Rh$_{5}$PtAl$_{6}$ [Cmmm], neutral Rh vacancy (site 3 of 3), calculated in a cell of 36 atoms | r2SCAN | average nearest-neighbor outward relaxation at the defect site -0.035 Å | largest atomic shift in the host crystal 0.089 Å
BaAu$_{2}$GaSi(100) [P4/nmm], slab thickness = 6.8 Å | r2SCAN | specific surface energy 0.78 J m-2
TaIr [Pmma], Co substituting for Ir (site 2 of 2), 1 in 12 | r2SCAN+rVV10 | average DOS within approximately ±0.4 eV of the Fermi level 0.746 states/eV per atom
CdHg$_{4}$Se$_{4}$Te(100) [I$\bar{4}$m2], slab thickness = 8.8 Å | r2SCAN+D4 | E$_{vac}$ − E$_{VBM}$ 5.41 eV
Pt2Zn4AlSi, (11-20) film, about 10 Å thick (on the ordered crystal's own axes), with Rh for the outermost Pt | HSE06 | WF 4.72 eV
Si$_{3}$GeC$_{4}$ [Cm] | r2SCAN | V/N 10.7 Å³/atom
Cs$_{2}$PtF$_{6}$ [P$\bar{3}$m1] | LDA | V/N 16.7 Å³/atom
PdSn [Pnma], (110) surface, 6.6 Å film | r2SCAN | WF 4.43 eV
Ag$_{3}$TeS$_{3}$(001) [P2$_{1}$/m], slab thickness = 8.1 Å | PBEsol | specific surface energy 0.40 J m-2
Mg$_{2}$IrZn$_{2}$ [C2/c] | r2SCAN+D3(BJ) | theoretical bandgap 0.00 eV
BaSiF$_{6}$(110) [Fm$\bar{3}$m], slab thickness = 12.1 Å | HSE12+SOC | theoretical bandgap 7.62 eV
Ta2Nb [P-3m1], (10-10) surface, 8.0 Å film | LDA (VWN) (remark: doubtful: it includes the strain energy of another functional's geometry) | specific surface energy 2.99 J m-2
Eu$_{2}$ZnCu$_{3}$Ga$_{4}$ [Cm] | PBEsol | net magnetization 1.38 μ_B/atom
InGa$_{3}$Se$_{4}$Te$_{2}$ [Cm] | PBEsol | formation energy from the elements -0.42 eV/atom
InGaPSb [Cm], neutral In vacancy (next to 1 P and 3 Sb), 36-atom simulation cell, with respect to the elemental phases | r2SCAN | defect formation enthalpy ΔH$_{f}$ 2.28 eV
KGeF$_{3}$ [P2$_{1}$/m], neutral interstitial K, 30-atom simulation cell, with respect to the elemental phases | PBEsol | defect formation enthalpy ΔH$_{f}$ 0.45 eV
NbCo$_{2}$Ni$_{2}$Ag [Imm2] | r2SCAN (remark: doubtful) | V/N 12.6 Å³/atom
CaZnAl [Imm2] | HSE06 | theoretical bandgap 0.00 eV
TaNbPd [P4/nmm], neutral Nb vacancy, 24-atom simulation cell, with respect to the elemental phases | PET-MAD-S 1.6 (machine-learned potential) | defect formation enthalpy ΔH$_{f}$ 2.77 eV
SrNi$_{2}$ZnF$_{8}$ [Cmmm] | HSE06 | cell parameter a 6.828 Å | lattice parameter b 7.084 Å | unit-cell parameter c 6.566 Å | crystal density 4.417 g/cc | avg. NN distance r$_{NN}$ 2.052 Å | minimum nearest-neighbour distance 1.988 Å
SnBi$_{3}$AsS$_{7}$ [Cm] | PET-MAD-S 1.6 (machine-learned potential) | highest Gamma-point phonon wavenumber of the calculated cell 352.9 cm-1
GeSi$_{2}$ [Amm2], Bi dopant on a Ge site (next to 1 Ge and 3 Si), on 1 of 12 sublattice sites | PBEsol | theoretical gap between the highest occupied and lowest unoccupied levels 0.000 eV
Pt5SSe9 [P3m1], neutral Se interstitial, 45-atom cell | r2SCAN+D3(BJ) (remark: doubtful) | average DOS within approximately ±0.4 eV of the Fermi level 0.204 states/eV per atom
Cu$_{4}$Sb$_{4}$SeS$_{3}$Te$_{4}$ [Pm] | MACE-MPA-0+D3(BJ) (machine-learned potential) | formation energy from the elements -0.11 eV/atom
HfTi$_{3}$C$_{2}$As$_{2}$ [P3m1] | r2SCAN | V/N 13.9 Å³/atom
Ti4InSbN2 [P-6m2] | EV93 | average DOS within approximately ±0.4 eV of the Fermi level 0.613 states/eV per atom
chalcopyrite CuGaS$_{2}$, Sn dopant on a Ga site, on 1 of 8 sublattice sites | AM05 (remark: doubtful) | theoretical width of the largest electronic gap close to E$_{F}$ 0.308 eV [experimental value: undoped CuGaS2 (I-42d): band gap 2.46 eV (single crystal, 110 K, direct, A transition, E parallel c, stoichiometric yellow crystal, reflection)]
MgCd$_{2}$Hg$_{2}$S$_{5}$ [Imm2] | HSEsol | electron effective mass m* 0.15 mₑ
Ta$_{4}$Cr, (100)-oriented film, approximately 7 Å thick, {210} in cubic notation | HSE06 | WF 4.04 eV
LaHfAs2 [R-3m], (11-20) surface, 10.0 Å film | optB86b-vdW (remark: doubtful: it includes the strain energy of another functional's geometry) | specific surface energy 1.41 J m-2
La$_{5}$Ru$_{2}$ [P$\bar{1}$], Au dopant on a Ru site, on 1 of 8 sublattice sites | r2SCAN | cell parameter a 6.848 Å | lattice parameter b 7.350 Å | unit-cell parameter c 9.158 Å | average nearest-neighbor distance at the 7-coordinate dopant site 3.154 Å | per-atom volume change ΔV/V$_{0}$ 1.430 %
TiTaNb$_{6}$ [Amm2], neutral interstitial H atom, 32-atom simulation cell, with respect to the elemental phases | PBEsol | defect formation enthalpy ΔH$_{f}$ -0.58 eV